Within r2SCAN+rVV10, CsRbSiTe3 (C2/m) is found to have a band gap pressure coefficient of -40.1 meV/GPa, a computed V(dE_g/dV) of 0.49 eV, a computed volume deformation potential of the minimum direct band gap of 0.23 eV and an incompressibility K of 12.3 GPa.